Simulation summary

With rev-vdW-DF2, we obtain for an antiparallel PtSe2 homobilayer switching from AbC AcB to AbC BaC stacking by interlayer sliding (at 1 GPa vertical pressure, sites listed from the bottom up, capitals for anions) (remark: the same calculation in r2SCAN+rVV10 missed its lab check; sensitive to the choice of valence shells) a Frenkel–Kontorova width of a shear-type domain wall of 2.32 nm.
With optB86b-vdW, we obtain for an antiparallel HfS2 homobilayer switching from AbC AcB to AbC BaC stacking by interlayer sliding (at 4 GPa vertical pressure, sites listed from the bottom up, capitals for anions) (remark: the same calculation in r2SCAN+rVV10 missed its lab check; sensitive to the choice of valence shells) a Frenkel–Kontorova width of a shear-type domain wall of 2.85 nm.
Calculations on a parallel bilayer of InSe sliding from AbbA BccB to AbbA CaaC stacking (at -4% biaxial strain, sites lettered from the bottom, anions in capitals) with optB86b-vdW (remark: the same calculation in r2SCAN+rVV10 missed its lab check; sensitive to the choice of valence shells) yield a Frenkel–Kontorova width of a shear-type domain wall of 3.81 nm.
Calculations on a parallel bilayer of WS2 sliding from AbA BcB to AbA CaC stacking (under a vertical pressure of 4 GPa, sites lettered from the bottom, anions in capitals) with LDA (remark: the same calculation in r2SCAN+rVV10 missed its lab check) yield a Frenkel–Kontorova width of a shear-type domain wall of 2.49 nm.
With optB86b-vdW, we obtain for an α-In2Se3 bilayer whose upper layer (4-fold side down) shifts laterally from BcCaB to CaAbC over an AcBbA lower layer (4-fold side up) (biaxially strained by +2%, stacking written from the bottom layer up, anion sites capitalized) (remark: the same calculation in r2SCAN+rVV10 missed its lab check; a layer's own planes slip at some shifts, so it may keep its form only by symmetry; sensitive to the choice of valence shells) a Frenkel–Kontorova width of a shear-type domain wall of 3.14 nm.